First-principles data

Calculations on HfSn2Te6 (C2/m, No. 12) (uniaxially strained by -0.5% along [001]) with LDA (remark: doubtful) yield a DOS within ~0.2 eV of EF of 0.517 states/eV per atom.
With r2SCAN, we obtain for Na2Se5 (C2/m) (+0.75% shear strain between [001] and [010]) a calculated band gap of 0.60 eV.
Calculations on KTlO (C2/m, No. 12) (uniaxially strained by -2.4% along [010]) with PBEsol yield an electron band mass of 0.38 m₀.
Calculations on ScMnNi4 (F-43m, No. 216) with r2SCAN yield a lattice parameter a of 6.735 Å, a crystal density of 7.278 g/cm^3 and a ⟨dNN⟩ of 2.511 Å.